First-principles data

| crystal | case | theory | remark | E_f/adsorbate (mean) at 3.6 per nm², gas references CH4, H2O and H2 [eV] |
|---|---|---|---|---|
| acac adlayer on the Al-terminated (10-11) surface of Ni2Al3 | 1.93 nm² cell, acac: acetylacetonate | RPBE//rev-vdW-DF2 | not checked against measurements | 5.21 |